When Cr3Sn2Se6 (#12) is calculated with DFT (r2SCAN), the field gradient Vzz (Sn) is -3.37 ×10²¹ V/m² and the field gradient's asymmetry (Sn) is 0.29.
We ran DFT (r2SCAN) on CaRhIn (Pnma) and found that its electrons per atom (filled shells, Rh 4d) is 8.7, its band centre from the Fermi level (filled shells, Rh 4d) is -1.90 eV, its electrons per atom (filled shells, In 5s) is 1.3, its band centre from the Fermi level (filled shells, In 5s) is -5.82 eV, its electrons per atom (filled shells, In 5p) is 2.3 and its band centre from the Fermi level (filled shells, In 5p) is -2.56 eV.
When Mg4Rh2In5 (#10) is calculated with DFT (r2SCAN) (remark: metallic, and in good metals electrons carry most of the heat), the bulk over shear modulus is 2.86, the longitudinal sound speed is 3.64 km/s, the transverse sound speed is 1.78 km/s, the mean sound speed is 2.00 km/s, the Debye temperature is 217 K and the minimum lattice thermal conductivity is 0.53 W/(m K).
We ran DFT (r2SCAN) on Sc2HfAlN (#123) and found that its permittivity at 633 nm (ε1) is 19 and its permittivity at 633 nm (ε2) is 21.